Computed values

According to r2SCAN+rVV10, amorphous Ge50As14Te26Se10 (remark: a learned potential made the glass; this method failed its lab check; its conductivities tend to be low) has a thermal conductivity at 600 K from Allen-Feldman theory of 0.190 W/m·K. According to r2SCAN+rVV10, a-Ti0.71Al0.29O1.86 (remark: a learned potential made the glass; this method failed its lab check; its conductivities tend to be low) has a thermal conductivity at 600 K from Allen-Feldman theory of 1.51 W/m·K. At the r2SCAN+rVV10 level, a-Hf0.74Mg0.19Al0.07O1.78 (remark: a learned potential made the glass; this method failed its lab check; its conductivities tend to be low) shows a thermal conductivity at 600 K from Allen-Feldman theory of 1.01 W/m·K. According to r2SCAN+rVV10, amorphous Si81Ba19 oxynitride with 77% N (remark: a learned potential made the glass; this method failed its lab check; its conductivities tend to be low) has a thermal conductivity at 600 K from Allen-Feldman theory of 1.02 W/m·K. At the r2SCAN+rVV10 level, amorphous zirconium hafnium oxide (Hf/(Zr+Hf) = 0.42) (remark: a learned potential made the glass; this method failed its lab check; its conductivities tend to be low) shows a thermal conductivity at 600 K from Allen-Feldman theory of 1.10 W/m·K. At the r2SCAN+rVV10 level, a-S0.33Sb0.31Se0.25Ge0.11 (remark: a learned potential made the glass; this method failed its lab check; its conductivities tend to be low) shows a thermal conductivity at 600 K from Allen-Feldman theory of 0.168 W/m·K. According to r2SCAN+rVV10, amorphous Hf74Al18La8 oxynitride with 25% N (remark: a learned potential made the glass; this method failed its lab check; its conductivities tend to be low) has a thermal conductivity at 100 K from Allen-Feldman theory of 0.373 W/m·K, a thermal conductivity at 150 K from Allen-Feldman theory of 0.512 W/m·K, a thermal conductivity at 200 K from Allen-Feldman theory of 0.623 W/m·K, a thermal conductivity at 250 K from Allen-Feldman theory of 0.706 W/m·K, a thermal conductivity at 400 K from Allen-Feldman theory of 0.844 W/m·K and a thermal conductivity at 500 K from Allen-Feldman theory of 0.887 W/m·K. According to r2SCAN+rVV10, a-C0.61B0.39 (3.122 g/cm3) (remark: a learned potential made the glass; the glass is under strong stress; this method failed its lab check; its conductivities tend to be low) has a thermal conductivity at 600 K from Allen-Feldman theory of 3.18 W/m·K. According to r2SCAN+rVV10, a-Si0.5B0.45Ti0.05O1.78 (remark: a learned potential made the glass; the cells have voids; this method failed its lab check; its conductivities tend to be low) has a thermal conductivity at 100 K from Allen-Feldman theory of 0.375 W/m·K, a thermal conductivity at 150 K from Allen-Feldman theory of 0.505 W/m·K, a thermal conductivity at 200 K from Allen-Feldman theory of 0.599 W/m·K, a thermal conductivity at 250 K from Allen-Feldman theory of 0.670 W/m·K, a thermal conductivity at 400 K from Allen-Feldman theory of 0.808 W/m·K and a thermal conductivity at 500 K from Allen-Feldman theory of 0.863 W/m·K. According to r2SCAN+rVV10, amorphous Ge24Se76 (remark: a learned potential made the glass; this method failed its lab check; its conductivities tend to be low) has a thermal conductivity at 100 K from Allen-Feldman theory of 0.122 W/m·K, a thermal conductivity at 150 K from Allen-Feldman theory of 0.131 W/m·K, a thermal conductivity at 200 K from Allen-Feldman theory of 0.134 W/m·K, a thermal conductivity at 250 K from Allen-Feldman theory of 0.136 W/m·K, a thermal conductivity at 400 K from Allen-Feldman theory of 0.139 W/m·K and a thermal conductivity at 500 K from Allen-Feldman theory of 0.140 W/m·K. According to r2SCAN+rVV10, a-Pb0.29Zn0.17La0.1Te0.44O1.49 (remark: a learned potential made the glass; this method failed its lab check; its conductivities tend to be low) has a thermal conductivity at 100 K from Allen-Feldman theory of 0.264 W/m·K, a thermal conductivity at 150 K from Allen-Feldman theory of 0.324 W/m·K, a thermal conductivity at 200 K from Allen-Feldman theory of 0.363 W/m·K, a thermal conductivity at 250 K from Allen-Feldman theory of 0.390 W/m·K, a thermal conductivity at 400 K from Allen-Feldman theory of 0.433 W/m·K and a thermal conductivity at 500 K from Allen-Feldman theory of 0.447 W/m·K. According to r2SCAN+rVV10, a-C-Si-B-N (35 at.% Si, 11 at.% B and 8 at.% N, balance C, 2.866 g/cm3) (remark: a learned potential made the glass; this method failed its lab check; its conductivities tend to be low) has a thermal conductivity at 600 K from Allen-Feldman theory of 1.74 W/m·K. At the r2SCAN+rVV10 level, a-Al0.58B0.23Si0.19O1.59 (remark: a learned potential made the glass; this method failed its lab check; its conductivities tend to be low) shows a thermal conductivity at 100 K from Allen-Feldman theory of 0.451 W/m·K, a thermal conductivity at 150 K from Allen-Feldman theory of 0.667 W/m·K, a thermal conductivity at 200 K from Allen-Feldman theory of 0.827 W/m·K, a thermal conductivity at 250 K from Allen-Feldman theory of 0.944 W/m·K, a thermal conductivity at 400 K from Allen-Feldman theory of 1.15 W/m·K and a thermal conductivity at 500 K from Allen-Feldman theory of 1.21 W/m·K. According to r2SCAN+rVV10, a-Si0.5La0.21Ti0.19Al0.1O1.85 (remark: a learned potential made the glass; this method failed its lab check; its conductivities tend to be low) has a thermal conductivity at 100 K from Allen-Feldman theory of 0.381 W/m·K, a thermal conductivity at 150 K from Allen-Feldman theory of 0.522 W/m·K, a thermal conductivity at 200 K from Allen-Feldman theory of 0.622 W/m·K, a thermal conductivity at 250 K from Allen-Feldman theory of 0.693 W/m·K, a thermal conductivity at 400 K from Allen-Feldman theory of 0.819 W/m·K and a thermal conductivity at 500 K from Allen-Feldman theory of 0.863 W/m·K. According to r2SCAN+rVV10, a-Se0.44Ge0.26As0.17Sb0.13 (remark: a learned potential made the glass; this method failed its lab check; its conductivities tend to be low) has a thermal conductivity at 100 K from Allen-Feldman theory of 0.147 W/m·K, a thermal conductivity at 150 K from Allen-Feldman theory of 0.156 W/m·K, a thermal conductivity at 200 K from Allen-Feldman theory of 0.160 W/m·K, a thermal conductivity at 250 K from Allen-Feldman theory of 0.162 W/m·K, a thermal conductivity at 400 K from Allen-Feldman theory of 0.164 W/m·K and a thermal conductivity at 500 K from Allen-Feldman theory of 0.165 W/m·K. According to r2SCAN+rVV10, amorphous silicon aluminum zirconium oxynitride (Al/(Si+Al+Zr) = 0.22, Zr/(Si+Al+Zr) = 0.22, N/(N+O) = 0.22) (remark: a learned potential made the glass; this method failed its lab check; its conductivities tend to be low) has a thermal conductivity at 600 K from Allen-Feldman theory of 1.13 W/m·K. According to r2SCAN+rVV10, a-Si0.51Li0.33B0.16O1.42 (remark: a learned potential made the glass; this method failed its lab check; its conductivities tend to be low) has a thermal conductivity at 100 K from Allen-Feldman theory of 0.422 W/m·K, a thermal conductivity at 150 K from Allen-Feldman theory of 0.598 W/m·K, a thermal conductivity at 200 K from Allen-Feldman theory of 0.723 W/m·K, a thermal conductivity at 250 K from Allen-Feldman theory of 0.814 W/m·K, a thermal conductivity at 400 K from Allen-Feldman theory of 0.974 W/m·K and a thermal conductivity at 500 K from Allen-Feldman theory of 1.03 W/m·K. According to r2SCAN+rVV10, a-Zr0.61Ti0.39Ox (remark: a learned potential made the glass; this method failed its lab check; its conductivities tend to be low) has a thermal conductivity at 600 K from Allen-Feldman theory of 1.28 W/m·K. At the r2SCAN+rVV10 level, amorphous Bi61Al32Ge7 oxide (remark: a learned potential made the glass; this method failed its lab check; its conductivities tend to be low) shows a thermal conductivity at 100 K from Allen-Feldman theory of 0.279 W/m·K, a thermal conductivity at 150 K from Allen-Feldman theory of 0.372 W/m·K, a thermal conductivity at 200 K from Allen-Feldman theory of 0.438 W/m·K, a thermal conductivity at 250 K from Allen-Feldman theory of 0.484 W/m·K, a thermal conductivity at 400 K from Allen-Feldman theory of 0.556 W/m·K and a thermal conductivity at 500 K from Allen-Feldman theory of 0.578 W/m·K. At the r2SCAN+rVV10 level, a-Se0.47Te0.3Ge0.23 (remark: a learned potential made the glass; this method failed its lab check; its conductivities tend to be low) shows a thermal conductivity at 100 K from Allen-Feldman theory of 0.117 W/m·K, a thermal conductivity at 150 K from Allen-Feldman theory of 0.123 W/m·K, a thermal conductivity at 200 K from Allen-Feldman theory of 0.125 W/m·K, a thermal conductivity at 250 K from Allen-Feldman theory of 0.126 W/m·K, a thermal conductivity at 400 K from Allen-Feldman theory of 0.128 W/m·K and a thermal conductivity at 500 K from Allen-Feldman theory of 0.128 W/m·K. At the r2SCAN+rVV10 level, amorphous Zr36Al26La26Ti12 oxide (remark: a learned potential made the glass; this method failed its lab check; its conductivities tend to be low) shows a thermal conductivity at 600 K from Allen-Feldman theory of 1.05 W/m·K. According to r2SCAN+rVV10, a-Si0.46Al0.31Mg0.23O1.61 (remark: a learned potential made the glass; this method failed its lab check; its conductivities tend to be low) has a thermal conductivity at 600 K from Allen-Feldman theory of 1.27 W/m·K. According to r2SCAN+rVV10, amorphous Al40Si30Y30 oxide (remark: a learned potential made the glass; this method failed its lab check; its conductivities tend to be low) has a thermal conductivity at 100 K from Allen-Feldman theory of 0.429 W/m·K, a thermal conductivity at 150 K from Allen-Feldman theory of 0.609 W/m·K, a thermal conductivity at 200 K from Allen-Feldman theory of 0.736 W/m·K, a thermal conductivity at 250 K from Allen-Feldman theory of 0.827 W/m·K, a thermal conductivity at 400 K from Allen-Feldman theory of 0.980 W/m·K and a thermal conductivity at 500 K from Allen-Feldman theory of 1.03 W/m·K. At the r2SCAN+rVV10 level, amorphous As16P5Se79 (remark: a learned potential made the glass; this method failed its lab check; its conductivities tend to be low) shows a thermal conductivity at 600 K from Allen-Feldman theory of 0.136 W/m·K.